{"formula": "Ac2O2(CN2)", "sg": "Cmce, No. 64", "xc": "r2SCAN meta-GGA", "density [g/cm³]": 7.64, "energy above competing phases [meV/atom]": -63, "cohesive energy [eV/atom]": 6.57}
{"formula": "Al16Hf7GeO40", "sg": "Pmm2, No. 25", "xc": "r2SCAN0", "volume [Å³ per atom]": 10.8}